Simulation summary

formula	space group	theory	remark	net magnetic moment μ [μ_B/atom]
PmTl₆In	P4/mmm, tetragonal	DFT (r2SCAN)	4f moments left out	0.00